LiBC (space group P6$_3$/mmc) by AMSET without the carriers' screening of phonons (r2SCAN's bands fitted to HSE06's, with spin-orbit coupling) → S (AMSET, n$_e$ = 10¹⁹ cm⁻³, T = 300 K) -275 μV K⁻¹, electron POP scattering rate at 300 K (undoped crystal) 4.8 per ps